- aluminium nitride, nearest-neighbor B_Al–Y_Al pair, charge -1, spin 1/2, about Cs symmetry, nucleus: N with 1 B at 1.52 Å, 2 Al at 1.86 Å and 1 Y at 2.17 Å, 1.52 Å from the atom with the most spin: DD-PBE0 on HSE06 geometries (remark: the sign means little, as η is near 1) e²Qq/h (¹⁴N) 1.47 MHz
- boron nitride in F-43m, nearest-neighbor C_B–S_N pair, charge +1, spin 1/2, about C3v symmetry, nucleus: N with 4 B at 1.53 to 1.58 Å, 4.39 Å from the atom with the most spin, mean of 3 alike: DD-PBE0 on HSE06 geometries (remark: the sign means little, as η is near 1) e²Qq/h (¹⁴N) 0.42 MHz
- gallium mononitride, nearest-neighbor Al_Ga–Cd_Ga pair, charge 0, spin 1/2, about Cs symmetry, nucleus: N with 3 Ga at 1.90 to 1.92 Å and 1 Cd at 2.14 Å, 3.55 Å from the atom with the most spin, mean of 2 alike: r2SCAN on HSE06 geometries e²Qq/h (¹⁴N) -0.84 MHz, atomic spin population (Voronoi partitioning) 0.056 electrons